Simulation summary

When La8As3NTe4 [R-3m] is calculated with r²SCAN+rVV10, the tellurium 5p occupation number per atom is 4.4 and the mean energy of the filled tellurium 5p states measured from the Fermi level is -3.43 eV.
When C₆H₁₀Cl₂Cu₂N₂O₂ [C2/c, monoclinic] is calculated with r²SCAN+rVV10 shifted to the HSE06 gap, the long-wavelength limit of the optical refractive index n∞ is 1.71, the electronic dielectric constant is 2.92, the refractive index at 589 nm is 1.74, the double refraction at long wavelengths is 0.152, the birefringence at 589 nm is 0.172 and the Abbe coefficient is 27.
When MgFeGe₄ [I4/mcm, tetragonal] is calculated with DFT (r2SCAN), the largest magnetic moment from the spin density integrated over an atomic sphere is 1.13 μ_B.
When Ir₄Ga₈B [I4₁/acd, tetragonal] is calculated with DFT (r2SCAN), the R(450 nm) is 47 %, the R(550 nm) is 48 %, the R(633 nm) is 47 % and the R(650 nm) is 47 %.
When Y₂VO₅ [P2₁2₁2₁, orthorhombic] is calculated with r²SCAN+U, the volume is 12.7 Å³ per atom.
Experiment gives LuAlO3 (Pnma) a refractive index of 1.94 (single crystal, at 365 nm, Ce-activated). We ran r²SCAN shifted to the HSE06 gap on LuAlO₃ [R3̄c, rhombohedral] and found that its long-wavelength limit of the optical refractive index n∞ is 1.95, its electronic dielectric constant is 3.79, its refractive index at 589 nm is 1.97, its double refraction at long wavelengths is 0.043, its birefringence at 589 nm is 0.043 and its Abbe coefficient is 59.
We ran DFT (r2SCAN) on Mg₄RhCu [P4/mmm, tetragonal] and found that its bare Drude plasma energy is 6.09 eV, its smallest principal Drude plasma energy ħω_p is 5.56 eV, its position of the lowest plasmon resonance is 12.42 eV, its −Re(ε)/Im(ε) at a wavelength of 633 nm is 0.52, its percentage of solar radiation absorbed by an opaque slab is 31 % and its fraction of daylight transmitted by a 10-nm-thick film is 24 %.
When Ca₂RuF₈ [C2/m, monoclinic] is calculated with DFT (r2SCAN), the average spin moment ms per Ru site including the moments it induces is 2 μ_B.
When PdBrCl [P21/c] is calculated with r²SCAN+rVV10, the mean atoms-in-molecules (AIM) charge on Pd is 0.59 e, the mean atoms-in-molecules (AIM) charge on Br is -0.20 e and the mean atoms-in-molecules (AIM) charge on Cl is -0.38 e.
When RbTlPSe₄ [P2₁/m, monoclinic] is calculated with r²SCAN+rVV10, the DOS at the Fermi level (SOC included) is 0.59 per eV per atom.
When C14H12CdN4OS2 [C2/c] is calculated with r²SCAN + SOC, the spin splitting of the valence band is 0.00 meV, the valence-band spin-splitting coefficient α is 0.00 eV Å, the spin splitting ΔCB is 0.00 meV and the conduction band spin splitting parameter αc is 0.00 eV Å.
When ScCuAs₂ [P4/nmm, tetragonal] is calculated with DFT (r2SCAN), the elastic constant C11 is 188 GPa, the elastic constant C12 is 79.1 GPa, the elastic constant C13 is 63.9 GPa, the elastic constant C33 is 146 GPa, the elastic constant C44 is 46.9 GPa and the elastic constant C66 is 65.8 GPa.
When Sc3Au4Ge2 [P-62m] is calculated with DFT (r2SCAN), the volume is 18.6 Å³ per atom.
When CoPt₆Ga [P4/mmm, tetragonal] is calculated with DFT (r2SCAN), the largest magnetic moment from the spin density integrated over an atomic sphere is 2.40 μ_B.
When Y₂Pt₂In [Cmmm, orthorhombic] is calculated with DFT (r2SCAN), the bare Drude plasma energy is 4.32 eV, the smallest principal Drude plasma energy ħω_p is 3.26 eV, the position of the lowest plasmon resonance is 12.54 eV, the −Re(ε)/Im(ε) at a wavelength of 633 nm is 0.11, the percentage of solar radiation absorbed by an opaque slab is 43 % and the fraction of daylight transmitted by a 10-nm-thick film is 31 %.
We ran DFT (r2SCAN) on ScZrCu₄Al₂ [P4/mmm, tetragonal] and found that its interband ε2 averaged over 800–2500 nm is 21.